DFT results

initially bare Si(100), with buckled dimers (p(2×2)), after adding 10.2 Cl per nm², one impact of a neutral 25 eV Ar atom, incident along the normal, on a line that passes 1.95 Å from Cl 1.1 Å below the top and 1.75 Å from Si 4.3 Å below the top, slab at 0 K by r2SCAN molecular dynamics (remark: one trajectory, not a mean) → final KE of the retained atoms (t = 524 fs) 6.75 eV, final ΔE_pot (t = 524 fs) 9.12 eV, energy dissipated by the damping representing the surrounding solid by the end of the 524 fs run 6.69 eV